- W2Fe21B6 [Fm-3m]: r2SCAN meta-GGA total magnetic moment per atom 1.60 Bohr magnetons per atom